| Compound | Symmetry | System | Method | Result |
|---|---|---|---|---|
| NaBTeO5 | C2/c | (110)-oriented surface | r²SCAN | surface energy σ 0.31 J/m2 |
| palladium molybdenum oxide (PdMoO4) | C2/c | (110)-oriented surface, on: cation | r2SCAN+U | H2O adsorption energy (ΔE_ads) at a cationic metal or metalloid center -0.32 eV; NH3 adsorption energy (ΔE_ads) at a cationic metal or metalloid center -0.87 eV; cation-site adsorption energy of H2O relative to that of NH3 0.55 eV |
| Li-Gd-Sn compound LiGdSn | P63mc | - | r²SCAN | mass per unit volume 6.57 g/cm³; E_hull (compound itself excluded from the hull) -51 meV/atom; E_coh per atom 3.66 eV/atom; N(EF) 0.13 per eV per atom |
| Zr-Sn compound ZrSn | P4/mmm | - | r²SCAN | total magnetic moment per atom 0.00 μB per atom |